HSE06 gives a neutral Al vacancy defect (VAl) in MnIrCoAl in F-43m, cubic (periodic cell with 32 atoms) an average DOS within approximately ±0.4 eV of the Fermi level of 0.418 states/eV per atom, a spin polarization near E$_{F}$ of -39.91 %, a total spin magnetic moment of the cell of 42.71 μ_B and a maximum local spin moment of 3.935 μ_B.
HSE06+D3(BJ) predicts that Ni2TeSe3 in R-3m has an average DOS within approximately ±0.4 eV of the Fermi level of 0.349 states/eV per atom.
PBEsol gives neutral antisite Rh on the Mn sublattice (RhMn) in MnRh$_{5}$Cu$_{2}$ in I4/mmm, tetragonal (periodic cell with 32 atoms) (remark: doubtful: it relaxed to a cell whose proportions differ from the given one's by over 8%) an average DOS within approximately ±0.4 eV of the Fermi level of 1.064 states/eV per atom, a spin polarization near E$_{F}$ of 14.65 %, a total spin magnetic moment of the cell of 5.327 μ_B and a maximum local spin moment of 2.465 μ_B.
HSEsol predicts that Zr incorporated on the Hf sublattice (ZrHf) in HfTaGe in I4/mmm, tetragonal (x_Zr = 25%) has an average DOS within approximately ±0.4 eV of the Fermi level of 0.357 states/eV per atom.
r²SCAN predicts that Ni incorporated on the Co sublattice (NiCo) (next to 6 Ge and 3 Hf) in HfCoGe in P-62c, hexagonal (1/12 substitution) has an average DOS within approximately ±0.4 eV of the Fermi level of 0.399 states/eV per atom.
r²SCAN predicts that Re incorporated on the Si sublattice (ReSi) in Ti$_{5}$Si$_{3}$ in P6$_{3}$/mcm, hexagonal (1/12 substitution) has an average DOS within approximately ±0.4 eV of the Fermi level of 0.722 states/eV per atom.
HSE12 predicts that Re incorporated on the Nb sublattice (ReNb) in A15 Nb$_{3}$In (1/24 substitution) has an average DOS within approximately ±0.4 eV of the Fermi level of 0.900 states/eV per atom.
PBEsol gives Sn incorporated on the Si sublattice (SnSi) in YAuSi in P6$_{3}$/mmc, hexagonal (1/8 substitution) an average DOS within approximately ±0.4 eV of the Fermi level of 0.464 states/eV per atom.
PBEsol predicts that Mn$_{4}$FeAl$_{5}$ in P4/mmm, tetragonal has an average DOS within approximately ±0.4 eV of the Fermi level of 0.768 states/eV per atom, a spin polarization near E$_{F}$ of -17.97 % and a maximum local spin moment of 2.287 μ_B.
HSE06 gives Pb incorporated on the Sn sublattice (PbSn) in PtNi$_{5}$Sn$_{2}$ in I4/mmm, tetragonal (1/8 substitution) an average DOS within approximately ±0.4 eV of the Fermi level of 0.428 states/eV per atom.
PBEsol gives A15 Cr$_{3}$Pt in Pm-3n, cubic an average DOS within approximately ±0.4 eV of the Fermi level of 1.351 states/eV per atom.
r²SCAN predicts that Zn incorporated on the Mn sublattice (ZnMn) (6-fold site) in FeMn$_{2}$S$_{4}$ in Cm, monoclinic (1/8 substitution) has an average DOS within approximately ±0.4 eV of the Fermi level of 0.286 states/eV per atom, a spin polarization near E$_{F}$ of 23.11 %, a total spin magnetic moment of the cell of 0.800 μ_B and a maximum local spin moment of 4.158 μ_B.